{"formula": "Ge2Si3", "sg": "Imma", "xc": "MACE-MPA-0 (machine-learned potential)", "formation energy [eV per atom]": 0.02}
{"formula": "BeMn2Se2Te", "sg": "P3m1", "xc": "DFT (PBEsol)", "remark": "not the ground state", "formation energy [eV per atom]": -0.24}
{"formula": "BiLi3Se4", "sg": "I-42m, No. 121", "xc": "DFT (PBEsol)", "formation energy [eV per atom]": -0.64}
{"formula": "NaVBr6", "sg": "F-43m", "xc": "DFT (PBEsol)", "formation energy [eV per atom]": -0.95}
{"formula": "Zn3MgSe4", "sg": "P-4m2, No. 115", "xc": "r2SCAN meta-GGA", "formation energy [eV per atom]": -1.00}
{"formula": "PdCo3Mn4", "sg": "P4/mmm, No. 123", "xc": "r2SCAN meta-GGA", "formation energy [eV per atom]": -0.23}
{"formula": "Zn3NiBa2Si2", "sg": "P3m1, No. 156", "xc": "r2SCAN meta-GGA", "formation energy [eV per atom]": -0.28}
{"formula": "Al2Y6CN", "sg": "P4/mmm, No. 123", "xc": "SevenNet-0 (machine-learned potential)", "formation energy [eV per atom]": -0.69}
{"formula": "Hf8V", "sg": "I4/mmm", "xc": "DFT (PBEsol)", "formation energy [eV per atom]": 0.16}
{"formula": "Cd6S5Te", "sg": "R3, No. 146", "xc": "PET-OMat-S (machine-learned potential)", "formation energy [eV per atom]": -0.60}
{"formula": "rubidium germanium trichloride (RbGeCl3)", "sg": "R-3, No. 148", "xc": "r2SCAN meta-GGA", "formation energy [eV per atom]": -1.45}
{"formula": "MgIn2ZrN4", "sg": "Pmm2", "xc": "r2SCAN meta-GGA", "formation energy [eV per atom]": -0.71}
{"formula": "SnPbMg2S4", "sg": "P2/m, No. 10", "xc": "HSE06 hybrid DFT", "formation energy [eV per atom]": -0.93}
{"formula": "VBe12", "sg": "I4/mmm, No. 139", "xc": "DFT-LDA", "remark": "doubtful: it includes the strain energy of another functional's geometry", "formation energy [eV per atom]": -0.09}
{"formula": "MgLiBN2", "sg": "I-4m2, No. 119", "xc": "DFT (PBEsol)", "formation energy [eV per atom]": -0.95}
{"formula": "Cd2SnGeP2Bi2", "sg": "C2, No. 5", "xc": "vdW-DF-C09", "formation energy [eV per atom]": 0.13}